Simulation summary

Q: What does r2SCAN give for NpNCl (space group P4/nmm)?
A: The mean atomic volume is 17.6 Å³ per atom.